According to PBEsol, monoclinic Pd1 Se3 Te2 (space group Pm, monoclinic) has a bulk modulus of 47 GPa.
According to HSE06, cubic Ca1 Cu1 Ga1 La1 (space group F-43m, cubic) has a bulk modulus of 48 GPa.
At the HSE12 level, orthorhombic Ge1 Ir1 Si1 (space group Pmn21, orthorhombic) shows a bulk modulus of 174 GPa.
According to HSE06, La2YO3 (space group P-3m1) has a bulk modulus of 134 GPa.
At the PBEsol level, trigonal Au1 In1 Pd4 (space group P3m1, trigonal) shows a bulk modulus of 164 GPa.
At the PBEsol level, trigonal Cd1 Cl6 Ir1 Rb1 (space group P312, trigonal) shows a bulk modulus of 18 GPa.
At the PBEsol level, hexagonal As1 C2 Ti3 (space group P63/mmc, hexagonal) shows a bulk modulus of 202 GPa.
According to PBEsol, L12 Pd3Sn (space group Pm-3m) has a bulk modulus of 179 GPa.